crystal  space group  system  theory  result
S-MgCuAl2  -  -  DFT (PBEsol)  density of states within about 0.2 eV of the Fermi level 0.275 states/eV per atom
NiSi  Pmmn  -2.25% uniaxial strain along [100]  DFT (LDA)  density of states within about 0.2 eV of the Fermi level 0.259 states/eV per atom; mean Fermi velocity 5.929 10⁵ m/s; energy relative to the unstrained cell 1.434 meV/atom; uniaxial stress, positive in tension -1.901 GPa
cubic Cr3Ge  Pm-3m, cubic  -  DFT (PBEsol)  density of states within about 0.2 eV of the Fermi level 1.421 states/eV per atom; mean Fermi velocity 2.323 10⁵ m/s
tetragonal TlGaTe2  P4/mmm, tetragonal  -  DFT (LDA)  density of states within about 0.2 eV of the Fermi level 0.574 states/eV per atom; mean Fermi velocity 5.067 10⁵ m/s